Within PBEsol, SrScRu<sub>2</sub>Ge<sub>2</sub> in P4mm, No. 99 is found to have an electronic DOS in a window of about ±0.2 eV centered on the Fermi energy of 0.591 states/eV per atom, a Hill-averaged shear modulus G<sub>H</sub> of 35.40 GPa, a VRH-averaged elastic modulus E of 89.80 GPa, a second-order elastic constant C<sub>11</sub> of 161.7 GPa, a second-order elastic constant C<sub>12</sub> of 50.67 GPa and a second-order elastic constant C<sub>13</sub> of 41.79 GPa. Within HSE06, In<sub>3</sub>NAs<sub>2</sub> in P3m1, No. 156 (+1% biaxial strain parallel to (10-10)) is found to have an electronic DOS in a window of about ±0.2 eV centered on the Fermi energy of 0.086 states/eV per atom, a strain energy E<sub>s</sub> of 1.752 meV/atom and a mean in-plane stress (negative in compression) of 1.155 GPa. TiMo<sub>2</sub>Ru in Immm, No. 71 (same cell size and shape as TiV<sub>2</sub>Ru) was studied in optB88-vdW, where its electronic DOS in a window of about ±0.2 eV centered on the Fermi energy equals 0.634 states/eV per atom and its average v<sub>F</sub> equals 6.004 10⁵ m/s. MoCu6Zn in P4/mmm was studied in r2SCAN+rVV10, where its electronic DOS in a window of about ±0.2 eV centered on the Fermi energy equals 0.662 states/eV per atom. Within HSE06, HfTiCoNi in Amm2 (on the lattice of HfZrCoNi) is found to have an electronic DOS in a window of about ±0.2 eV centered on the Fermi energy of 0.683 states/eV per atom and an average v<sub>F</sub> of 3.086 10⁵ m/s. Mn2CdSi in P4/mmm was studied in HSE06, where its electronic DOS in a window of about ±0.2 eV centered on the Fermi energy equals 0.356 states/eV per atom, its spin polarisation of the electronic states near the Fermi level equals -34.05 % and its max. atomic spin moment m<sub>s</sub> equals 4.263 μB. Within HSE06, A15 Mo<sub>3</sub>Ir is found to have an electronic DOS in a window of about ±0.2 eV centered on the Fermi energy of 0.683 states/eV per atom. Within SOGGA, ordered RhZn<sub>2</sub>Ge<sub>0.5</sub>Si<sub>0.5</sub> in P-6m2, No. 187 is found to have an electronic DOS in a window of about ±0.2 eV centered on the Fermi energy of 0.197 states/eV per atom. TaCu<sub>3</sub>Zn<sub>2</sub> in P4/mmm, No. 123 was studied in r2SCAN, where its electronic DOS in a window of about ±0.2 eV centered on the Fermi energy equals 0.384 states/eV per atom, its Drude ħω_p (rms average over x, y and z) equals 6.590 eV, its ħω_p,ab equals 7.337 eV, its ω<sub>p</sub> ∥ c equals 4.755 eV, its direction-averaged resistivity scaling figure of merit (ρ<sub>0λ</sub>) equals 8.997 10⁻¹⁶ Ω m² and its product of resistivity and electron mean free path in the ab plane equals 7.167 10⁻¹⁶ Ω m². WNi<sub>3</sub>Cu<sub>2</sub> in P4/mmm, No. 123 (same cell size and shape as WNi<sub>3</sub>Zn<sub>2</sub>) was studied in TPSS, where its electronic DOS in a window of about ±0.2 eV centered on the Fermi energy equals 0.832 states/eV per atom. Within HSE12+SOC, Ti<sub>2</sub>TaSi<sub>3</sub> in P2/m, No. 10 is found to have an electronic DOS in a window of about ±0.2 eV centered on the Fermi energy of 0.468 states/eV per atom. Within vdW-DF-C09, Ni<sub>2</sub>Co<sub>3</sub>Pd in P-6m2, No. 187 is found to have an electronic DOS in a window of about ±0.2 eV centered on the Fermi energy of 1.079 states/eV per atom, a spin polarisation of the electronic states near the Fermi level of -70.05 % and a max. atomic spin moment m<sub>s</sub> of 1.753 μB. Within PBEsol, ZrCuSn in P63mc (+0.5% biaxial strain in the (0001) plane) is found to have an electronic DOS in a window of about ±0.2 eV centered on the Fermi energy of 0.372 states/eV per atom, a strain energy E<sub>s</sub> of 0.581 meV/atom and a mean in-plane stress (negative in compression) of 1.164 GPa. SrAuCuSi<sub>2</sub> in I-4m2, No. 119 (+0.8% [001] uniaxial strain) was studied in MS0, where its electronic DOS in a window of about ±0.2 eV centered on the Fermi energy equals 0.295 states/eV per atom, its strain energy E<sub>s</sub> equals 0.404 meV/atom and its uniaxial stress σ (positive in tension) equals 0.915 GPa. Within HSEsol+SOC, Pd3MgCu2 in P-3m1 is found to have an electronic DOS in a window of about ±0.2 eV centered on the Fermi energy of 0.273 states/eV per atom. Within WC, NiAs-type SnCu in P63/mmc is found to have an electronic DOS in a window of about ±0.2 eV centered on the Fermi energy of 0.333 states/eV per atom and an average v<sub>F</sub> of 11.54 10⁵ m/s.